Relaxed structures from a DFT study of interstitial H near the interface of Al2O3 on Ge(001)

They can include metastable forms and reference structures, such as a clean host or a free molecule. Learned potentials proposed many of the starting structures, and made any amorphous part.

A periodic cell (Al52Ge96H5O90, charge -1), relaxed in r2SCAN:
243
Lattice="11.3521 0 0 0 11.3521 0 0.9681 0.4424 29.8057" pbc="T T T"
O 8.521 8.754 0.081
Ge 5.031 10.57 0.438
Ge 2.067 1.96 0.526
Ge 4.401 4.233 0.474
Ge 7.486 1.427 0.69
Ge 10.608 4.882 0.747
Ge 1.085 6.548 0.812
Ge 7.468 7.448 0.834
Ge 9.881 9.713 0.873
Ge 3.37 0.326 1.9
Ge 5.99 2.946 1.916
Ge 0.32 3.043 1.932
Ge 3.095 5.752 1.95
Ge 5.853 8.806 1.995
Ge 8.864 5.864 2.111
Ge 0.255 8.484 2.07
Ge 8.794 0.076 2.19
Ge 1.776 10.128 3.228
Ge 4.489 7.257 3.342
Ge 10.309 1.559 3.396
Ge 7.361 4.413 3.378
Ge 4.663 1.603 3.505
Ge 1.789 4.32 3.469
Ge 7.367 10.01 3.549
Ge 10.214 7.241 3.628
Ge 0.392 0.145 4.79
Ge 8.833 2.981 4.793
Ge 5.96 5.86 4.792
Ge 3.111 8.689 4.774
Ge 6.018 0.141 4.916
Ge 3.196 2.961 4.908
Ge 0.348 5.759 4.878
Ge 8.803 8.658 4.984
Ge 4.558 10.06 6.247
Ge 1.774 1.536 6.291
Ge 7.456 1.569 6.289
Ge 4.59 4.436 6.273
Ge 10.257 4.366 6.263
Ge 7.377 7.207 6.312
Ge 1.732 7.251 6.256
Ge 10.288 10.114 6.267
Ge 3.189 0.119 7.691
Ge 8.884 0.163 7.715
Ge 0.332 2.968 7.687
Ge 6.019 3 7.679
Ge 3.165 5.844 7.691
Ge 8.843 5.787 7.679
Ge 0.316 8.66 7.685
Ge 5.972 8.662 7.692
Ge 4.613 1.552 9.109
Ge 10.301 1.569 9.137
Ge 1.752 4.401 9.124
Ge 7.453 4.377 9.107
Ge 10.253 7.214 9.109
Ge 4.577 7.253 9.119
Ge 1.763 10.07 9.079
Ge 7.429 10.068 9.109
Ge 0.412 0.161 10.504
Ge 3.168 2.941 10.537
Ge 8.87 2.977 10.537
Ge 6.03 5.82 10.47
Ge 8.828 8.623 10.536
Ge 3.14 8.665 10.512
Ge 6.052 0.163 10.556
Ge 11.686 5.828 10.562
Ge 10.317 10.094 11.833
Ge 4.601 4.432 11.86
Ge 4.54 10.105 11.905
Ge 1.747 1.554 12.043
Ge 7.493 1.579 12.004
Ge 10.291 4.355 11.977
Ge 7.385 7.193 11.974
Ge 1.747 7.293 11.983
Ge 6.02 3.068 13.323
Ge 3.105 5.718 13.28
Ge 5.901 8.654 13.301
Ge 9.029 11.474 13.328
Ge 8.854 5.758 13.375
Ge 11.66 8.769 13.37
Ge 11.724 3.008 13.488
Ge 3.201 11.465 13.46
Ge 7.508 9.996 14.532
Ge 4.767 1.535 14.732
Ge 4.508 7.14 14.708
Ge 10.298 7.232 14.713
Ge 2.127 4.109 14.873
Ge 7.544 4.236 14.873
Ge 1.71 10.13 14.948
Ge 10.429 1.445 14.98
Ge 6.693 0.475 15.822
Ge 0.569 5.76 15.76
Ge 6.278 5.993 15.99
Ge 8.634 8.486 16.031
Ge 8.433 2.243 16.138
Ge 2.82 8.296 16.139
Ge 0.713 0.403 16.648
O 7.441 7.221 16.678
O 1.528 7.042 16.814
H 11.088 5.178 16.933
Ge 4.258 2.119 17.007
O 1.686 1.776 17.226
H 6.308 11.472 17.253
O 5.864 3.006 17.425
O 9.057 9.461 17.386
O 3.551 9.118 17.47
O 5.733 5.849 17.722
H 4.038 0.839 17.782
O 3.472 3.538 17.771
O 8.604 2.374 17.968
O 11.564 10.881 18.056
O 6.435 9.154 18.214
Al 1.765 3.082 18.489
Al 5.088 4.323 18.476
Al 0.93 6.749 18.542
Al 6.564 7.347 18.525
Al 4.741 9.161 18.691
O 1.59 5.084 18.827
Al 6.944 2.411 18.897
O 11.321 3.073 18.942
Al 8.306 9.354 18.987
O 1.223 8.29 19.207
O 5.744 1.25 19.296
O 10.681 6.219 19.306
O 8.083 7.561 19.399
Al 11.639 9.733 19.379
Al 9.804 2.245 19.499
O 5.011 7.655 19.57
O 6.527 3.967 19.68
O 4.282 4.827 19.928
O 10.002 9.148 19.857
O 4.411 10.371 19.934
Al 11.153 4.589 19.982
O 7.676 10.646 20.049
O 2.399 2.999 20.217
Al 5.988 11.241 20.243
O 8.074 1.911 20.263
Al 2.592 4.896 20.34
Al 9.726 7.418 20.326
O 10.219 0.714 20.538
O 9.703 3.77 20.648
O 1.311 10.678 20.684
O 2.861 6.567 21.078
Al 3.045 10.453 21.084
Al 5.586 4.422 21.155
Al 4.431 7.447 21.236
Al 8.522 0.321 21.315
O 0.963 4.957 21.298
Al 8.343 3.133 21.545
Al 11.577 0.432 21.627
O 5.595 6.131 21.729
O 11.1 7.385 21.722
Al 2.676 2.372 21.848
O 8.719 6.949 21.819
Al 1.315 6.609 21.92
O 3.399 0.631 22.016
O 3.474 8.968 22
O 6.225 11.507 22.009
O 4.552 3.251 22.058
O 6.233 8.539 22.113
O 0.922 1.877 22.32
O 7.2 4.204 22.318
Al 7.018 6.997 22.285
O 8.738 1.692 22.529
O 8.477 10.358 22.669
Al 4.859 0.594 23.062
Al 9.979 7.094 23.054
Al 6.736 9.888 23.111
O 11.234 10.882 23.14
O 2.537 3.248 23.471
O 1.662 6.713 23.581
Al 4.258 3.445 23.798
Al 3.827 9.054 23.75
O 5.072 10.374 23.88
Al 0.859 2.686 24.027
O 7.351 6.435 23.954
Al 9.725 10.248 23.963
Al 7.073 4.577 24.088
Al 8.821 1.833 24.242
O 10.339 5.781 24.234
O 9.953 8.45 24.178
O 4.786 1.819 24.318
O 10.253 2.885 24.41
O 4.406 7.591 24.392
O 5.268 4.759 24.515
Al 1.015 10.905 24.539
O 7.336 2.755 24.571
O 2.553 10.006 24.629
Al 12.089 5.918 24.719
O 7.115 9.124 24.84
O 1.287 1.226 25.037
O 8.993 11.578 24.983
O 0.84 4.229 25.168
Al 9.899 4.388 25.383
Al 4.882 6.331 25.433
Al 7.618 7.468 25.369
O 11.187 10.062 25.573
O 8.123 4.704 25.666
Al 10.69 8.25 25.935
Al 5.141 1.468 26.055
O 11.988 6.969 26.143
O 6.549 11.733 26.183
Al 7.271 3.236 26.33
Al 6.394 9.974 26.274
O 9.018 7.634 26.415
Al 3.216 10.133 26.353
O 3.694 0.567 26.454
O 6.32 6.878 26.469
O 2.743 3.084 26.64
Al 2.094 1.431 26.734
O 3.753 5.866 26.714
Al 8.368 11.683 26.728
O 5.619 2.982 26.819
O 8.469 2.148 26.944
Al 0.889 3.83 26.946
O 10.425 4.043 27.038
O 2.732 8.496 26.955
O 4.853 9.593 26.957
O 1.669 10.966 27.217
Al 2.125 6.82 27.264
O 7.893 9.964 27.326
Al 11.243 10.569 27.428
O 11.918 2.159 27.479
Al 3.453 4.33 27.601
O 10.69 8.904 27.65
O 9.963 11.741 27.562
Al 10.119 2.27 27.762
O 1.759 5.073 27.855
Al 8.961 8.668 27.947
Al 6.387 6.82 28.276
Al 3.868 8.608 28.421
O 6.248 5.182 28.868
O 7.99 7.46 28.906
H 5.55 10.516 28.896
O 2.593 1.361 29.001
O 2.54 7.313 28.965
Al 2.12 11.041 28.986
O 5.234 7.783 29.062
H 10.993 5.046 29.182
O 11.755 10.793 29.294
O 9.622 2.592 29.437
O 3.955 3.77 29.357
O 3.28 9.915 29.44
O 7.329 0.743 29.674

A periodic cell (Al52Ge96H5O90, charge -1), relaxed in r2SCAN:
243
Lattice="11.3521 0 0 0 11.3521 0 0.9681 0.4424 29.8057" pbc="T T T"
O 8.525 8.776 0.084
Ge 5.038 10.577 0.425
Ge 2.082 1.973 0.513
Ge 4.413 4.242 0.476
Ge 7.5 1.422 0.698
Ge 10.604 4.879 0.723
Ge 1.083 6.541 0.809
Ge 7.473 7.462 0.83
Ge 9.892 9.725 0.877
Ge 3.366 0.32 1.883
Ge 5.987 2.934 1.91
Ge 0.305 3.03 1.903
Ge 3.086 5.737 1.953
Ge 5.838 8.8 1.982
Ge 8.858 5.855 2.089
Ge 0.25 8.471 2.066
Ge 8.781 0.06 2.205
Ge 1.772 10.114 3.208
Ge 4.479 7.246 3.329
Ge 10.302 1.549 3.381
Ge 7.354 4.405 3.36
Ge 4.651 1.587 3.496
Ge 1.768 4.294 3.457
Ge 7.346 9.989 3.549
Ge 10.2 7.223 3.616
Ge 0.376 0.117 4.758
Ge 8.813 2.961 4.772
Ge 5.943 5.838 4.771
Ge 3.092 8.667 4.756
Ge 5.99 0.117 4.912
Ge 3.169 2.93 4.899
Ge 0.324 5.731 4.866
Ge 8.782 8.629 4.975
Ge 4.57 4.41 6.246
Ge 1.711 7.224 6.234
Ge 4.528 10.027 6.24
Ge 10.273 10.092 6.24
Ge 1.744 1.487 6.272
Ge 7.434 1.548 6.27
Ge 10.228 4.334 6.251
Ge 7.354 7.173 6.297
Ge 8.853 0.125 7.681
Ge 0.291 2.908 7.659
Ge 5.98 2.966 7.657
Ge 8.806 5.747 7.667
Ge 3.137 5.804 7.66
Ge 0.283 8.622 7.655
Ge 5.944 8.62 7.674
Ge 3.144 11.42 7.687
Ge 4.571 1.51 9.078
Ge 10.249 1.524 9.125
Ge 1.72 4.337 9.066
Ge 7.403 4.344 9.097
Ge 4.544 7.206 9.095
Ge 10.217 7.183 9.076
Ge 1.711 10.012 9.082
Ge 7.403 10.032 9.073
Ge 3.107 2.879 10.502
Ge 8.796 2.923 10.523
Ge 11.642 5.742 10.481
Ge 5.985 5.786 10.476
Ge 3.111 8.598 10.499
Ge 8.786 8.581 10.5
Ge 11.683 11.443 10.501
Ge 6.003 11.463 10.503
Ge 4.574 4.327 11.835
Ge 10.24 10.016 11.85
Ge 10.233 4.32 11.919
Ge 1.702 7.162 11.909
Ge 4.52 10.054 11.868
Ge 1.714 1.467 12.01
Ge 7.415 1.507 11.986
Ge 7.359 7.17 11.964
Ge 5.949 2.987 13.346
Ge 3.166 5.698 13.254
Ge 8.795 5.691 13.342
Ge 5.866 8.632 13.295
Ge 11.662 8.642 13.275
Ge 8.905 11.41 13.331
Ge 11.512 2.799 13.392
Ge 3.126 11.34 13.427
Ge 1.721 4.245 14.611
Ge 10.188 7.246 14.638
Ge 7.316 10.075 14.629
Ge 4.499 7.136 14.731
Ge 4.657 1.435 14.763
Ge 7.493 4.198 14.871
Ge 1.534 10.048 14.888
Ge 10.338 1.238 15.011
Ge 11.748 5.854 15.853
Ge 6.549 0.577 16.011
Ge 6.292 5.997 15.988
Ge 8.535 8.5 15.987
Ge 3.052 2.758 16.072
Ge 2.783 8.32 16.099
Ge 8.425 2.27 16.154
Ge 10.888 10.492 16.46
O 7.49 7.178 16.7
O 1.466 7.045 16.843
H 11.036 5.162 17.031
H 1.376 1.11 17.344
O 1.89 1.942 17.344
O 3.581 9.085 17.428
O 9.084 9.402 17.41
H 6.111 11.597 17.428
O 6.191 3.332 17.519
O 3.41 3.761 17.516
O 5.646 5.958 17.689
O 8.751 2.44 17.931
O 11.608 10.855 18.046
Al 4.983 4.343 18.211
O 6.467 9.14 18.177
Al 1.836 3.28 18.628
Al 0.997 6.77 18.617
Al 6.556 7.348 18.553
Al 4.762 9.189 18.666
Al 7.012 2.513 18.879
O 1.763 5.168 18.884
O 11.429 3.133 19.018
Al 8.297 9.331 19.029
O 5.773 1.338 19.229
O 1.278 8.314 19.275
O 10.749 6.211 19.357
O 8.095 7.546 19.419
Al 9.876 2.253 19.515
Al 11.679 9.754 19.453
O 5.037 7.716 19.601
O 4.468 4.741 19.824
O 10.028 9.141 19.865
O 4.441 10.43 19.889
O 8.194 1.794 20.135
O 6.922 3.851 20.101
Al 11.16 4.601 20.119
O 7.668 10.626 20.059
O 2.536 3.071 20.25
Al 6.01 11.338 20.202
Al 2.782 4.952 20.395
Al 9.763 7.417 20.352
O 10.31 0.706 20.561
O 9.723 3.749 20.672
O 1.368 10.718 20.694
Al 3.109 10.512 21.078
Al 5.672 4.448 21.191
O 3.006 6.572 21.161
Al 8.568 0.36 21.279
O 1.07 4.981 21.325
Al 4.558 7.55 21.307
Al 8.158 3.223 21.357
Al 11.645 0.467 21.662
O 5.651 6.154 21.708
O 11.166 7.382 21.743
O 8.769 6.989 21.848
Al 2.73 2.436 21.897
O 3.436 0.689 22.021
Al 1.406 6.63 21.953
O 3.52 9.036 22.01
O 6.206 11.519 21.984
O 4.542 3.369 22.091
O 6.238 8.518 22.14
O 0.973 1.931 22.325
Al 7.071 6.97 22.326
O 8.6 1.775 22.451
O 7.268 4.302 22.466
O 8.499 10.397 22.656
Al 4.887 0.628 23.077
Al 10.033 7.128 23.08
Al 6.755 9.917 23.089
O 11.269 10.922 23.16
O 2.562 3.284 23.527
O 1.705 6.738 23.622
Al 4.284 3.51 23.843
Al 3.847 9.106 23.769
O 5.101 10.412 23.894
O 7.379 6.489 24.011
Al 9.737 10.298 23.967
Al 0.874 2.718 24.051
Al 8.8 1.896 24.153
Al 7.113 4.621 24.18
O 9.991 8.498 24.183
O 4.818 1.869 24.317
O 10.365 5.818 24.263
O 10.262 2.908 24.389
O 4.428 7.636 24.393
O 5.292 4.813 24.571
O 2.574 10.044 24.647
Al 1.035 10.941 24.568
O 7.35 2.781 24.656
Al 12.11 5.948 24.748
O 7.146 9.183 24.838
O 9.008 11.656 24.957
O 1.3 1.261 25.062
O 0.837 4.255 25.193
Al 9.928 4.399 25.396
Al 7.64 7.538 25.394
Al 4.906 6.389 25.451
O 11.203 10.1 25.591
O 8.158 4.734 25.734
Al 10.716 8.291 25.95
Al 5.163 1.516 26.059
O 6.568 0.431 26.189
O 12.012 7.005 26.166
Al 6.418 10.028 26.275
Al 7.293 3.265 26.399
O 9.045 7.687 26.426
Al 3.247 10.166 26.369
O 3.72 0.601 26.451
O 6.337 6.944 26.489
O 2.764 3.114 26.635
O 3.781 5.906 26.73
Al 8.393 11.742 26.716
Al 2.123 1.459 26.761
O 5.613 3.032 26.85
Al 0.917 3.85 26.969
O 2.768 8.523 26.966
O 4.883 9.631 26.971
O 8.457 2.18 27.065
O 10.449 4.047 27.057
O 1.697 10.986 27.23
Al 2.153 6.845 27.276
O 7.922 10.014 27.321
Al 11.267 10.603 27.437
O 9.996 0.427 27.545
O 11.953 2.185 27.521
Al 3.503 4.347 27.589
O 10.717 8.941 27.67
Al 10.145 2.293 27.799
O 1.796 5.095 27.864
Al 8.982 8.717 27.957
Al 6.398 6.856 28.29
Al 3.884 8.634 28.441
O 6.265 5.214 28.88
O 8.002 7.496 28.901
H 5.567 10.531 28.877
O 2.641 1.373 28.977
O 2.548 7.346 28.976
Al 2.137 11.06 28.998
O 5.245 7.808 29.09
H 10.989 5.057 29.155
O 11.769 10.834 29.312
O 3.977 3.782 29.355
O 9.683 2.583 29.495
O 3.294 9.937 29.464
O 7.344 0.743 29.676

A periodic cell (Al52Ge96H5O90, charge +1), relaxed in r2SCAN:
243
Lattice="11.3521 0 0 0 11.3521 0 0.9681 0.4424 29.8057" pbc="T T T"
O 8.519 8.768 0.088
Ge 5.022 10.577 0.42
Ge 2.073 1.959 0.506
Ge 4.407 4.232 0.472
Ge 7.492 1.42 0.701
Ge 10.592 4.88 0.716
Ge 1.074 6.54 0.81
Ge 7.463 7.456 0.83
Ge 9.884 9.72 0.875
Ge 3.357 0.323 1.887
Ge 5.982 2.939 1.912
Ge 0.296 3.032 1.894
Ge 3.082 5.738 1.944
Ge 5.827 8.801 1.973
Ge 8.851 5.858 2.092
Ge 0.242 8.473 2.068
Ge 8.776 0.06 2.203
Ge 1.757 10.125 3.211
Ge 4.465 7.254 3.323
Ge 10.29 1.559 3.378
Ge 1.758 4.302 3.446
Ge 7.342 4.416 3.364
Ge 4.64 1.599 3.494
Ge 7.332 9.997 3.539
Ge 10.187 7.233 3.616
Ge 0.365 0.138 4.768
Ge 8.804 2.977 4.771
Ge 5.931 5.857 4.773
Ge 3.081 8.682 4.751
Ge 5.984 0.131 4.902
Ge 3.158 2.946 4.892
Ge 0.316 5.743 4.856
Ge 8.766 8.645 4.969
Ge 4.552 4.429 6.243
Ge 10.218 4.358 6.243
Ge 1.696 7.241 6.225
Ge 4.518 10.051 6.228
Ge 10.25 10.108 6.239
Ge 1.734 1.521 6.279
Ge 7.419 1.567 6.263
Ge 7.337 7.202 6.3
Ge 5.971 2.992 7.649
Ge 0.269 8.643 7.649
Ge 8.838 0.155 7.682
Ge 0.28 2.951 7.664
Ge 3.124 5.834 7.656
Ge 8.799 5.776 7.656
Ge 5.924 8.656 7.675
Ge 3.144 11.45 7.676
Ge 4.565 1.542 9.077
Ge 10.236 1.561 9.115
Ge 1.702 4.392 9.08
Ge 7.393 4.379 9.077
Ge 4.522 7.24 9.091
Ge 10.2 7.209 9.081
Ge 1.703 10.046 9.053
Ge 7.377 10.075 9.079
Ge 6.005 0.169 10.532
Ge 3.106 2.928 10.487
Ge 8.787 2.968 10.507
Ge 5.978 5.822 10.451
Ge 11.632 5.805 10.52
Ge 3.078 8.638 10.486
Ge 8.763 8.617 10.495
Ge 11.683 11.479 10.467
Ge 4.569 4.377 11.811
Ge 4.501 10.076 11.845
Ge 10.233 10.072 11.811
Ge 10.203 4.361 11.927
Ge 1.701 1.508 11.969
Ge 7.425 1.593 12.007
Ge 7.336 7.2 11.951
Ge 1.67 7.263 11.957
Ge 3.152 5.754 13.208
Ge 5.851 8.663 13.279
Ge 11.565 8.738 13.338
Ge 8.944 11.465 13.304
Ge 11.551 2.872 13.371
Ge 5.945 3.078 13.357
Ge 8.78 5.759 13.355
Ge 3.16 11.436 13.377
Ge 7.335 10.136 14.534
Ge 1.729 4.331 14.586
Ge 4.644 1.517 14.743
Ge 4.469 7.154 14.704
Ge 10.129 7.298 14.72
Ge 1.653 10.101 14.845
Ge 7.465 4.322 14.903
Ge 10.279 1.436 14.993
Ge 6.54 0.599 15.92
Ge 11.704 5.861 15.854
Ge 2.989 2.782 16.019
Ge 8.502 8.664 16.025
Ge 6.253 6.131 16.055
Ge 2.733 8.279 16.063
Ge 8.337 2.348 16.181
Ge 0.655 0.33 16.554
O 1.455 7.027 16.837
O 7.23 7.52 16.755
H 11.022 5.118 17.015
O 1.743 1.848 17.071
O 3.537 9.124 17.328
H 6.182 11.343 17.254
O 9.035 9.623 17.361
O 3.392 3.628 17.548
O 6.082 3.167 17.61
O 5.691 5.942 17.752
O 8.719 2.448 17.943
O 11.772 10.906 18.078
Al 4.969 4.333 18.221
O 6.221 9.43 18.549
Al 1.81 3.152 18.577
Al 1.071 6.732 18.637
Al 6.528 7.566 18.628
Al 4.466 9.139 18.744
H 5.061 1.184 18.802
Al 7.072 2.484 18.907
O 1.755 5.086 18.859
O 11.413 3.056 18.989
Al 8.666 9.382 19.05
O 5.918 1.067 19.218
O 1.48 8.288 19.231
O 10.805 6.19 19.348
O 8.155 7.668 19.358
Al 11.873 9.727 19.41
Al 9.88 2.198 19.563
O 4.914 7.662 19.59
O 4.45 4.681 19.826
O 10.26 9.055 19.814
O 4.27 10.453 19.879
Al 6.137 10.806 20.023
O 8.181 1.76 20.147
O 6.887 3.781 20.116
Al 11.177 4.545 20.085
O 7.911 10.579 20.052
O 2.532 2.95 20.204
Al 2.763 4.851 20.381
Al 9.847 7.369 20.375
O 10.299 0.7 20.599
O 9.715 3.726 20.647
O 1.369 10.68 20.738
Al 5.657 4.421 21.206
O 2.982 6.481 21.156
Al 3.083 10.493 21.171
Al 8.525 0.348 21.341
O 1.077 4.875 21.311
Al 4.504 7.48 21.331
Al 8.156 3.207 21.379
Al 11.629 0.43 21.688
O 5.65 6.131 21.683
O 8.783 6.956 21.808
O 11.186 7.289 21.761
O 6.237 11.356 21.817
Al 2.711 2.384 21.909
O 3.447 0.668 22.049
Al 1.412 6.508 21.99
O 3.524 8.981 22.027
O 4.524 3.336 22.072
O 6.28 8.486 22.074
O 0.966 1.896 22.334
Al 7.082 6.928 22.31
O 8.559 1.771 22.473
O 7.26 4.302 22.457
O 8.514 10.375 22.693
Al 4.976 0.59 22.978
Al 10.019 7.076 23.095
Al 6.784 9.848 23.087
O 11.278 10.883 23.177
O 2.57 3.235 23.535
O 1.747 6.632 23.641
Al 4.296 3.459 23.838
Al 3.879 9.086 23.784
O 5.145 10.389 23.839
O 7.419 6.464 23.991
Al 9.758 10.264 24.006
Al 0.877 2.684 24.072
Al 8.806 1.871 24.18
Al 7.122 4.597 24.187
O 10 8.455 24.182
O 4.883 1.816 24.253
O 10.372 5.775 24.269
O 10.265 2.879 24.392
O 4.471 7.6 24.355
O 5.297 4.784 24.547
O 2.595 10.012 24.646
Al 1.049 10.906 24.584
O 7.362 2.772 24.659
Al 12.114 5.901 24.774
O 7.151 9.137 24.836
O 9.021 11.633 24.971
O 1.299 1.227 25.073
O 0.836 4.211 25.209
Al 9.93 4.364 25.413
Al 4.905 6.355 25.442
Al 7.65 7.496 25.399
O 11.2 10.067 25.593
O 8.159 4.719 25.744
Al 5.178 1.476 26.017
Al 10.722 8.256 25.963
O 6.582 0.397 26.176
O 12.018 6.976 26.172
Al 6.435 9.996 26.276
O 3.726 0.579 26.424
Al 7.291 3.247 26.409
O 9.051 7.657 26.433
Al 3.256 10.144 26.374
O 6.339 6.905 26.48
O 2.763 3.087 26.638
O 3.779 5.877 26.718
Al 8.396 11.718 26.727
Al 2.132 1.432 26.767
O 5.602 3 26.818
Al 0.923 3.817 26.988
O 2.782 8.493 26.961
O 4.894 9.607 26.96
O 8.459 2.159 27.067
O 10.453 4.018 27.071
O 1.706 10.955 27.231
Al 2.16 6.817 27.28
O 7.929 9.987 27.323
Al 11.27 10.58 27.446
O 11.957 2.151 27.535
Al 3.511 4.318 27.584
O 9.996 11.754 27.558
O 10.724 8.915 27.679
Al 10.148 2.267 27.809
O 1.804 5.069 27.874
Al 8.988 8.691 27.962
Al 6.402 6.829 28.284
Al 3.889 8.607 28.443
O 6.256 5.184 28.867
O 8.004 7.473 28.905
H 5.554 10.538 28.869
O 2.655 1.346 28.974
O 2.547 7.33 28.978
Al 2.143 11.034 29.001
H 10.973 5.063 29.149
O 5.252 7.783 29.087
O 11.775 10.816 29.315
O 3.978 3.76 29.36
O 9.681 2.573 29.502
O 3.303 9.913 29.466
O 7.331 0.745 29.685
